First-principles data

Tl2Li3Br5 (C2/m) / r2SCAN / hole eff. mass (directional harmonic avg.): 0.697 m0 / highest Gamma-point phonon wavenumber of the calculated cell: 345.1 1/cm
YAgS2 (P2/m) / r2SCAN / hole eff. mass (directional harmonic avg.): 0.445 m0
K6OTe2 (P-3m1) / PBEsol / hole eff. mass (directional harmonic avg.): 1.025 m0 / Voigt–Reuss–Hill shear modulus: 11.10 GPa / Young's modulus (Voigt–Reuss–Hill average): 27.59 GPa / elastic stiffness constant C11: 33.55 GPa / elastic stiffness constant C12: 8.64 GPa
AgAuTlBiCl6 (R3) / r2SCAN (remark: doubtful) / hole eff. mass (directional harmonic avg.): 3.882 m0